| formula | symmetry | functional | result |
|---|---|---|---|
| Cs₄Mg₃Br₄Cl₆ | #64 | r2SCAN | density 3.39 g/cc; energy above the convex hull of competing phases 9 meV atom⁻¹; E_coh 3.36 eV/atom |
| AlTe | #194 | HSE06+D3 | V/N 29.5 Å^3/atom |
| CuB₃S₄ | #12 | r2SCAN | shear modulus G 61 GPa; modulus of elasticity 148 GPa |
| ZnAl₃GeN₅ | #4 | r2SCAN | high-frequency dielectric constant ε_∞ 4.68; lowest optical phonon frequency at Γ 60 1/cm; highest zone-centre phonon wavenumber with the longitudinal-optical (LO) correction 900 1/cm; mean infrared-active phonon frequency 598 1/cm |